Simulation summary

| formula | space group | system | theory | remark | surface energy σ [J m-2] |
|---|---|---|---|---|---|
| Ag₈MnS₈Sn₃Te₄ | Fmm2 | (010) surface | r2SCAN+rVV10 | - | 0.4 |
| AlV | Cmmm | (111) surface | DFT (r2SCAN) | - | 1.9 |
| Ag₂CdSSe₃Si | Cm | (001) surface | r2SCAN+rVV10 | may be polar | 1.1 |
| TaZn₃ | Pm3̄m | (310) surface | DFT-PBEsol | - | 2.2 |
| As₃Cd₂Ge₂P | C2 | (201̄) surface | r2SCAN+rVV10 | - | 0.8 |
| Co₂In₅Zr₄ | P2/m | (201̄) surface, treated as non-magnetic | DFT-PBEsol | - | 1.4 |
| K2NiF4-type Ca₂GeO₄ | - | (101) surface | r2SCAN+rVV10 | - | 1.5 |
| Al₁₀MgO₁₆ | Cm | (111) surface | DFT (r2SCAN) | - | 1.5 |
| ordered ZnTe₀.₇₅S₀.₂₅ | P4̄3m | (110) surface | DFT (r2SCAN) | - | 0.3 |
| ordered Sn₀.₅Ge₀.₅S | Pmc2₁ | (001) surface | DFT (r2SCAN) | - | 0.1 |
| Ag₂HgO₄Si | I4̄ | (001) surface | DFT (r2SCAN) | - | 0.3 |
| BaLiSb | Pnma | (210) surface | DFT (r2SCAN) | - | 0.5 |
| LiHgAsO4 | I-4 | (100) surface | DFT (r2SCAN) | - | 0.4 |
| Lu₂Se₃ | Fddd | (103) surface | DFT (r2SCAN) | - | 0.5 |
| Bi₂Se₆Sr₃ | R3̄m | (0001) surface | r2SCAN+rVV10 | - | 0.1 |
| Bi₃O₇Sb | P1̄ | (110) surface | DFT (r2SCAN) | may be polar | 0.7 |